We ran r2SCAN+rVV10 on Ge3Te4 [R-3m] and found that its sliding energy barrier is 1.64 meV Å⁻² and its energy barrier for interlayer sliding at the more resistant gap if two exist is 1.64 meV Å⁻².